Computed values

According to r²SCAN, Zn2TeO5 [C2/c] has a density of 6.30 g/cm³, an energy above competing phases of 16 meV/atom and a cohesive energy of 3.79 eV/atom.
At the r2SCAN+rVV10 level, CsAlSe2 [C2/c] shows a shear modulus of 8 GPa and a Young's modulus of 21 GPa.